First-principles data

SOGGA run on TaTiNb4Si4 (P4/m), +0.5% equibiaxial strain in (001) finished: mean atomic volume = 15.4 Å3/atom
HSE run on Tl2SnMg2Te4 (C2/m) finished: mean atomic volume = 34.0 Å3/atom
SevenNet-l3i5 (machine-learned potential) run on InSnSb (P3m1) finished: mean atomic volume = 30.9 Å3/atom
PET-OMat-S (machine-learned potential) run on Ir2CdAl (Cmmm) finished: mean atomic volume = 15.4 Å3/atom
r²SCAN run on Sc2GaAlN4 (P2/m), uniaxial strain ε = -1% along [100] finished: mean atomic volume = 10.1 Å3/atom
GGA-PBEsol run on Ca2PbTe3 (Immm) finished: mean atomic volume = 32.1 Å3/atom
PET-OMAD-S (machine-learned potential) run on Ti2CuAl (Amm2) finished: mean atomic volume = 15.1 Å3/atom
LDA run on SnBr3 (C2/m) finished: mean atomic volume = 35.7 Å3/atom